melt-quenched amorphous Ti0.6Nb0.23Bi0.17O2.03 / r²SCAN with HSE06's shift (remark: a learned potential made the glass) / calculated band gap energy by the Tauc method: 3.79 eV / n(633 nm): 2.428
amorphous Si64B36 oxynitride with 25% N / r2SCAN (remark: a learned potential made the glass) / ε(0): 4.57
melt-quenched amorphous As0.18Sb0.33Se0.49 / r2SCAN (remark: a learned potential made the glass) / ε(0): 26.1
melt-quenched amorphous Ge0.11Sb0.25Te0.29Se0.35 / r²SCAN with HSE06's shift (remark: a learned potential made the glass) / n(1550 nm): 3.503
amorphous Ge27Te38Se35 / r²SCAN with HSE06's shift (remark: a learned potential made the glass; this method failed a lab check: Tauc gap, between like materials) / calculated band gap energy by the Tauc method: 0.914 eV
amorphous Sb32Ge6Se50Te12 / r²SCAN+rVV10 (remark: a learned potential made the glass) / mass per unit volume: 5.190 g/cm3 / elastic modulus: 19.1 GPa / ⟨CN⟩: 2.59 / average distance between bonded atoms: 2.643 Å / ΔEf: -0.155 eV atom⁻¹
melt-quenched amorphous Al0.69B0.31O1.5 / r2SCAN (remark: a learned potential made the glass) / ε(0): 7.10
melt-quenched amorphous As0.5Sb0.16Te0.34 / r²SCAN with HSE06's shift (remark: a learned potential made the glass) / n(1550 nm): 4.559
melt-quenched amorphous Si0.68B0.32O1.84 / r²SCAN with HSE06's shift (remark: a learned potential made the glass) / calculated band gap energy by the Tauc method: 8.26 eV / n(633 nm): 1.460
amorphous Zr50N35Ta10B5 / r2SCAN (remark: a learned potential made the glass) / mass per unit volume: 7.504 g/cm3 / ΔEf: -1.10 eV atom⁻¹
melt-quenched amorphous Zn0.52Ge0.21W0.2Si0.07O1.68 / r2SCAN (remark: a learned potential made the glass) / ε(0): 10.3
melt-quenched amorphous SiOxNy (O:N = 32:68) / r2SCAN (remark: a learned potential made the glass) / ε(0): 6.85
melt-quenched amorphous P0.09Se0.91 / r²SCAN+rVV10 (remark: a learned potential made the glass) / mass per unit volume: 4.100 g/cm3 / elastic modulus: 13.3 GPa / ⟨CN⟩: 2.10 / average distance between bonded atoms: 2.339 Å / ΔEf: 0.0777 eV atom⁻¹
melt-quenched amorphous Y0.35Si0.3B0.2Al0.15O1.65 / r2SCAN (remark: a learned potential made the glass) / ε(0): 9.74
melt-quenched amorphous Si0.14Sb0.28Se0.58 / r2SCAN (remark: a learned potential made the glass) / ε(0): 15.7
melt-quenched amorphous Al0.5Y0.3Si0.2O1.6 / r²SCAN+rVV10 (remark: a learned potential made the glass) / mass per unit volume: 3.624 g/cm3 / elastic modulus: 105 GPa / average cation CN: 4.92 / average distance between bonded atoms: 1.967 Å / ΔEf: -3.37 eV atom⁻¹